Calculated properties

DFT-HSE06 gives double perovskite Pb2MgTeO6 [R-3, no. 148] a calculated band gap of 4.02 eV.

DFT-r2SCAN gives Na3LuF6 [Pc, no. 7] a calculated band gap of 6.44 eV.

DFT-HSE06 gives K3NaAu2As2 [C2/m] a calculated band gap of 1.34 eV.

DFT-HSE06 predicts that double perovskite Cs2TlAgBr6 has a calculated band gap of 0.00 eV. As measured, Cs2TlAgBr6 (Fm-3m) has a band gap of 0.95 eV (double perovskite, direct, parity-forbidden transition).

DFT-r2SCAN gives Ti3NbCN3 [R3m, no. 160] a calculated band gap of 0.00 eV.

an optimally tuned hybrid with spin-orbit coupling gives Sc3Ga5O12 [P21] a calculated band gap of 6.10 eV.

DFT-HSE06 gives Li2HCl3 [R-3m, no. 166] a calculated band gap of 7.15 eV.

DFT-HSE06 predicts that K2AgNbO4 [Amm2, no. 38] has a calculated band gap of 3.31 eV.